Calculated properties

Q: What does HSE06 on r²SCAN geometries give for ZnO:Mo (P63mc, [Mo] = 1.2×10²¹ cm⁻³, 2.78% of Zn sites) (periodic array of neutral dopants, at the undoped r2SCAN lattice, site symmetry 3m, no spin-orbit coupling) (remark: not checked against measurements; the Fermi level is uncertain)?
A: The Fermi level position with respect to the conduction band edge (E_F − E_c) is 1.697 eV.

Q: What does r2SCAN meta-GGA give for GaN:O (P63mc, [O] = 2.7×10²¹ cm⁻³, 6.25% of N sites) (periodic array of neutral dopants, at the undoped r2SCAN lattice, no spin-orbit coupling) (remark: not checked against measurements)?
A: The rigid-band E_F − E_CBM of the pure host at equal electron concentration is 1.883 eV and the DOS at the Fermi level in the rigid-band approximation (undoped host, same electron density) is 3.7e+21 per eV per cm³.

Task: estimate the r2SCAN meta-GGA result for β-Ga2O3 (C2/m) with Nb on 4.17% of the Ga sites (1.6×10²¹ cm⁻³) (periodic array of neutral dopants, site beside 6 O, at the undoped r2SCAN lattice, site symmetry m, no spin-orbit coupling) (remark: not checked against measurements; dopant states pin the Fermi level, so the carrier count is an estimate).
Answer: rigid-band E_F − E_CBM of the pure host at equal electron concentration 0.778 eV and DOS at the Fermi level in the rigid-band approximation (undoped host, same electron density) 1.3e+21 per eV per cm³

Task: estimate the TASK on r²SCAN geometries result for crystalline InGaZnO4 (R3m) at a substitutional Si doping level of 3.1×10²¹/cm³ (Zn-site fraction 25%) (crystal with Ga and Zn in separate layers, periodic array of neutral dopants, at the undoped r2SCAN lattice, no spin-orbit coupling) (remark: not checked against measurements).
Answer: E_F − E_C (undoped host with the same number of electrons in jellium) 2.687 eV

Task: estimate the HSE06 on r²SCAN geometries result for GaN (space group P6_3mc) doped with 9.2×10²⁰ cm⁻³ of Te replacing 2.08% of the N atoms (periodic array of neutral dopants, at the undoped r2SCAN lattice, no spin-orbit coupling) (remark: not checked against measurements).
Answer: rigid-band E_F − E_CBM of the pure host at equal electron concentration 1.159 eV and DOS at the Fermi level in the rigid-band approximation (undoped host, same electron density) 1.6e+21 per eV per cm³

Task: estimate the r2SCAN meta-GGA result for heavily iodine-doped β-Ga2O3 (C2/m) with dopants occupying 2.78% of the oxygen sites (1.6×10²¹ atoms/cm³) (periodic array of neutral dopants, site beside 3 Ga (1 of them tetrahedral), at the undoped r2SCAN lattice, no spin-orbit coupling) (remark: not checked against measurements; forms that distort the whole host were lower).
Answer: rigid-band E_F − E_CBM of the pure host at equal electron concentration 1.358 eV and DOS at the Fermi level in the rigid-band approximation (undoped host, same electron density) 2.3e+21 per eV per cm³

Q: What does LAK on r²SCAN geometries give for Si3Ge in the P-4m2 structure with 6.25% substitution of Ge by P (dopant density 7.5×10²⁰ cm⁻³) (ordered alloy, periodic array of neutral dopants, at the undoped r2SCAN lattice, no spin-orbit coupling) (remark: not checked against measurements; the sampled k-points may miss some valleys)?
A: The E_F − E_C (undoped host with the same number of electrons in jellium) is 0.359 eV.

Q: What does HSE06 on r²SCAN geometries give for InGaZnO4 (R3m) with W on 11.1% of the In sites (1.4×10²¹ cm⁻³) (crystal with Ga and Zn in separate layers, periodic array of neutral dopants, at the undoped r2SCAN lattice, site symmetry m, no spin-orbit coupling) (remark: not checked against measurements; dopant states pin the Fermi level, so the carrier count is an estimate)?
A: The rigid-band E_F − E_CBM of the pure host at equal electron concentration is 0.477 eV and the DOS at the Fermi level in the rigid-band approximation (undoped host, same electron density) is 7.6e+20 per eV per cm³.

Task: estimate the r2SCAN meta-GGA result for InGaZnO4 (R3m) doped with silicon to 7.7×10²⁰ atoms/cm³ (6.25% of the gallium sites) (crystal with Ga and Zn in separate layers, periodic array of neutral dopants, at the undoped r2SCAN lattice, no spin-orbit coupling) (remark: not checked against measurements).
Answer: E_F − E_C (undoped host with the same number of electrons in jellium) 1.003 eV

Task: estimate the HSE06 on r²SCAN geometries result for 3C-SiC:As (F-43m, [As] = 1.8×10²¹ cm⁻³, 3.7% of C sites) (periodic array of neutral dopants, at the undoped r2SCAN lattice, no spin-orbit coupling) (remark: not checked against measurements).
Answer: rigid-band E_F − E_CBM of the pure host at equal electron concentration 0.728 eV and DOS at the Fermi level in the rigid-band approximation (undoped host, same electron density) 4.2e+21 per eV per cm³

Task: estimate the LAK on r²SCAN geometries result for ZnO (P63mc) with Ge on 1.39% of the Zn sites (5.9×10²⁰ cm⁻³) (periodic array of neutral dopants, at the undoped r2SCAN lattice, no spin-orbit coupling) (remark: not checked against measurements).
Answer: Fermi level position with respect to the conduction band edge (E_F − E_c) 1.195 eV

Q: What does r2SCAN meta-GGA give for 3C-SiC:N (F-43m, [N] = 1.8×10²¹ cm⁻³, 3.7% of C sites) (periodic array of neutral dopants, at the undoped r2SCAN lattice, no spin-orbit coupling) (remark: not checked against measurements)?
A: The E_F − E_C (undoped host with the same number of electrons in jellium) is 0.712 eV.

Task: estimate the LAK on r²SCAN geometries result for InGaZnO4 (R3m) doped with hafnium to 7.7×10²⁰ atoms/cm³ (6.25% of the zinc sites) (crystal with Ga and Zn in separate layers, periodic array of neutral dopants, at the undoped r2SCAN lattice, no spin-orbit coupling) (remark: not checked against measurements).
Answer: rigid-band E_F − E_CBM of the pure host at equal electron concentration 1.387 eV and DOS at the Fermi level in the rigid-band approximation (undoped host, same electron density) 2.2e+21 per eV per cm³

Q: What does r2SCAN meta-GGA give for InP (F-43m) with a substitutional tellurium concentration of 1.2×10²¹ cm⁻³ (6.25% of the phosphorus sublattice) (periodic array of neutral dopants, at the undoped r2SCAN+rVV10 lattice, no spin-orbit coupling) (remark: not checked against measurements)?
A: The rigid-band E_F − E_CBM of the pure host at equal electron concentration is 1.031 eV and the DOS at the Fermi level in the rigid-band approximation (undoped host, same electron density) is 7.6e+21 per eV per cm³.

Task: estimate the r2SCAN meta-GGA result for heavily fluorine-doped β-Ga2O3 (C2/m) with dopants occupying 2.78% of the oxygen sites (1.6×10²¹ atoms/cm³) (periodic array of neutral dopants, site beside 3 Ga (1 of them tetrahedral), at the undoped r2SCAN lattice, site symmetry m, no spin-orbit coupling) (remark: not checked against measurements; another form is close in energy, and other methods may prefer it).
Answer: Fermi level position with respect to the conduction band edge (E_F − E_c) 1.345 eV

Task: estimate the LAK on r²SCAN geometries result for heavily germanium-doped β-Ga2O3 (C2/m) with dopants occupying 4.17% of the gallium sites (1.6×10²¹ atoms/cm³) (periodic array of neutral dopants, site beside 4 O, at the undoped r2SCAN lattice, site symmetry m, no spin-orbit coupling) (remark: not checked against measurements; another form is close in energy, and other methods may prefer it).
Answer: Fermi level position with respect to the conduction band edge (E_F − E_c) 1.320 eV

Task: estimate the TASK on r²SCAN geometries result for InGaZnO4 (R3m) doped with titanium to 4.9×10²⁰ atoms/cm³ (4% of the gallium sites) (crystal with Ga and Zn in separate layers, periodic array of neutral dopants, at the undoped r2SCAN lattice, no spin-orbit coupling) (remark: not checked against measurements).
Answer: rigid-band E_F − E_CBM of the pure host at equal electron concentration 0.714 eV and DOS at the Fermi level in the rigid-band approximation (undoped host, same electron density) 1.2e+21 per eV per cm³

Task: estimate the LAK on r²SCAN geometries result for InGaZnO4 (R3m) with Ti on 11.1% of the Zn sites (1.4×10²¹ cm⁻³) (crystal with Ga and Zn in separate layers, periodic array of neutral dopants, at the undoped r2SCAN lattice, no spin-orbit coupling) (remark: not checked against measurements).
Answer: E_F − E_C (undoped host with the same number of electrons in jellium) 1.312 eV

Q: What does TASK on r²SCAN geometries give for InP (F-43m) with a substitutional selenium concentration of 1.2×10²¹ cm⁻³ (6.25% of the phosphorus sublattice) (periodic array of neutral dopants, at the undoped r2SCAN+rVV10 lattice, no spin-orbit coupling) (remark: not checked against measurements; the sampled k-points may miss some valleys)?
A: The Fermi level position with respect to the conduction band edge (E_F − E_c) is 0.871 eV.

Q: What does LAK on r²SCAN geometries give for InGaZnO4 (R3m) with Sn on 4% of the Ga sites (4.9×10²⁰ cm⁻³) (crystal with Ga and Zn in separate layers, periodic array of neutral dopants, at the undoped r2SCAN lattice, no spin-orbit coupling) (remark: not checked against measurements)?
A: The E_F − E_C (undoped host with the same number of electrons in jellium) is 0.763 eV.

Q: What does TASK on r²SCAN geometries give for bulk GaAs (F-43m) in which 3.12% of the arsenic sites are occupied by sulfur (impurity density 6.9×10²⁰ cm⁻³) (periodic array of neutral dopants, at the undoped r2SCAN lattice, no spin-orbit coupling) (remark: not checked against measurements)?
A: The rigid-band E_F − E_CBM of the pure host at equal electron concentration is 0.656 eV and the DOS at the Fermi level in the rigid-band approximation (undoped host, same electron density) is 3.4e+21 per eV per cm³.

Q: What does HSE06 on r²SCAN geometries give for GaAs (F-43m) with a substitutional germanium concentration of 1.4×10²¹ cm⁻³ (6.25% of the gallium sublattice) (periodic array of neutral dopants, at the undoped r2SCAN lattice, no spin-orbit coupling) (remark: not checked against measurements)?
A: The rigid-band E_F − E_CBM of the pure host at equal electron concentration is 0.851 eV and the DOS at the Fermi level in the rigid-band approximation (undoped host, same electron density) is 7.5e+21 per eV per cm³.

Q: What does TASK on r²SCAN geometries give for β-Ga2O3 (C2/m) with Sn on 1.67% of the Ga sites (6.3×10²⁰ cm⁻³) (periodic array of neutral dopants, site beside 6 O, at the undoped r2SCAN lattice, site symmetry m, no spin-orbit coupling) (remark: not checked against measurements)?
A: The E_F − E_C (undoped host with the same number of electrons in jellium) is 0.776 eV.

Q: What does LAK on r²SCAN geometries give for P63mc 4H-SiC with 2.08% As occupancy of the Si sublattice (1.0×10²¹ cm⁻³) (periodic array of neutral dopants, site beside 4 C (quasi-cubic), at the undoped r2SCAN lattice, site symmetry 3m, no spin-orbit coupling) (remark: not checked against measurements; another form is close in energy, and other methods may prefer it)?
A: The rigid-band E_F − E_CBM of the pure host at equal electron concentration is 0.324 eV and the DOS at the Fermi level in the rigid-band approximation (undoped host, same electron density) is 6.7e+21 per eV per cm³.

Q: What does r2SCAN meta-GGA give for Si3Ge (space group P-4m2) with 4.17% of the Si atoms replaced by Bi (1.5×10²¹ cm⁻³) (ordered alloy, periodic array of neutral dopants, site beside 2 Si and 2 Ge, at the undoped r2SCAN lattice, site symmetry mm2, no spin-orbit coupling) (remark: not checked against measurements; another form is close in energy, and other methods may prefer it; the sampled k-points may miss some valleys)?
A: The Fermi level position with respect to the conduction band edge (E_F − E_c) is 0.451 eV.

Q: What does TASK on r²SCAN geometries give for SnO2:W (P42/mnm, 4.17% of the Sn sublattice, [W] = 1.1×10²¹ cm⁻³) (periodic array of neutral dopants, at the undoped r2SCAN lattice, no spin-orbit coupling) (remark: not checked against measurements; dopant states pin the Fermi level, so the carrier count is an estimate)?
A: The Fermi level position with respect to the conduction band edge (E_F − E_c) is 0.723 eV.

Task: estimate the TASK on r²SCAN geometries result for GaAs (F-43m) with Sn on 6.25% of the Ga sites (1.4×10²¹ cm⁻³) (periodic array of neutral dopants, at the undoped r2SCAN lattice, no spin-orbit coupling) (remark: not checked against measurements).
Answer: rigid-band E_F − E_CBM of the pure host at equal electron concentration 0.816 eV and DOS at the Fermi level in the rigid-band approximation (undoped host, same electron density) 6.2e+21 per eV per cm³

Q: What does TASK on r²SCAN geometries give for Si3Ge (space group P-4m2) with 12.5% of the Ge atoms replaced by Sb (1.5×10²¹ cm⁻³) (ordered alloy, periodic array of neutral dopants, at the undoped r2SCAN lattice, no spin-orbit coupling) (remark: not checked against measurements; the sampled k-points may miss some valleys)?
A: The E_F − E_C (undoped host with the same number of electrons in jellium) is 0.622 eV.

Q: What does HSE06 on r²SCAN geometries give for GaAs (F-43m) with a substitutional selenium concentration of 1.4×10²¹ cm⁻³ (6.25% of the arsenic sublattice) (periodic array of neutral dopants, at the undoped r2SCAN lattice, no spin-orbit coupling) (remark: not checked against measurements; the Fermi level is uncertain; the sampled k-points may miss some valleys)?
A: The Fermi level position with respect to the conduction band edge (E_F − E_c) is 0.904 eV.

Task: estimate the LAK on r²SCAN geometries result for F-43m 3C-SiC with 0.926% P occupancy of the C site (4.5×10²⁰ cm⁻³) (periodic array of neutral dopants, at the undoped r2SCAN lattice, no spin-orbit coupling) (remark: not checked against measurements).
Answer: E_F − E_C (undoped host with the same number of electrons in jellium) 0.296 eV

Q: What does r2SCAN meta-GGA give for InAs (F-43m) with a substitutional sulfur concentration of 1.1×10²¹ cm⁻³ (6.25% of the arsenic sublattice) (periodic array of neutral dopants, at the undoped r2SCAN+rVV10 lattice, no spin-orbit coupling) (remark: not checked against measurements; the sampled k-points may miss some valleys)?
A: The E_F − E_C (undoped host with the same number of electrons in jellium) is 1.451 eV.

Q: What does TASK on r²SCAN geometries give for InGaZnO4 (R3m) doped with germanium to 7.7×10²⁰ atoms/cm³ (6.25% of the gallium sites) (crystal with Ga and Zn in separate layers, periodic array of neutral dopants, at the undoped r2SCAN lattice, no spin-orbit coupling) (remark: not checked against measurements)?
A: The E_F − E_C (undoped host with the same number of electrons in jellium) is 0.925 eV.